Co13Pd3 [Amm2, no. 38]
functional: r²SCAN
volume per atom: 11.6 Å^3/atom

MnAlGe [Fdd2], (010) surface
functional: r²SCAN
electron work function: 4.09 eV

Sr2FeH6 [Fm-3m, no. 225]
functional: r²SCAN
volume per atom: 11.3 Å^3/atom

Sc2Re2B2C (31-2) surface [C2/m, no. 12]
functional: r²SCAN
surface energy: 2.11 J/m^2

Hf6CoGa2 [P-62m, no. 189]
functional: r²SCAN
ΔHf: -0.39 eV per atom

Hg3ZnTe4 [I-42m, no. 121]
functional: r²SCAN
net spin moment: 0.00 μ_B/atom

LaCuNb2O7 [P4/mmm, no. 123]
functional: HSE06
calculated smallest direct gap: 2.37 eV

D03 triiron aluminide
functional: PBEsol+DMFT at 600 K with a fixed double counting, paramagnetic
DMFT gap in the paramagnetic phase: 0.0 eV
maximum root-mean-square z component of the instantaneous local moment in DMFT: 2.60 μB
largest PM-state long-lived site magnetic moment along one axis calculated with DMFT: 2.29 μB
experiment: band gap 0 eV (metallic, no gap)

ScCuAl [Amm2], (110) surface
functional: r²SCAN
surface energy: 1.51 J/m^2

GdMo2SbO9 [C2/c]
functional: r²SCAN+U
ΔHf: -2.30 eV per atom

SrPd2In [P63/mmc]
functional: r²SCAN
volume per atom: 23.7 Å^3/atom

zinc-blende CdS [F-43m], (110) surface
functional: r²SCAN+rVV10
ionization potential: 6.27 eV
experiment: CdS (phase not stated): ionisation energy 6.7 eV (single crystal, (110) face, 1x1 surface)

SrMg2P2 [P-3m1, no. 164]
functional: AFQMC on cohesion (against r²SCAN)
ΔE_coh (AFQMC − DFT): -0.04 eV per atom

CaIn2C2 [P-3m1, no. 164]
functional: r²SCAN
elastic shear modulus: 68.2 GPa
Young's modulus: 166 GPa

Fe3CoGa [R-3m], double counting: fixed, bands: r2scan, kelvin: 600
functional: r²SCAN+DMFT at 600 K with a fixed double counting
minimum of the magnetic-ion character at the VBM and at the CBM (DMFT, 0 if gapless or if the gap is set by a wide band): 0.00 %
DMFT lasting moment m averaged over the Fe sites: 1.80 μB

Ta3Al2Si4 [Fddd]
functional: r²SCAN
volume per atom: 15.0 Å^3/atom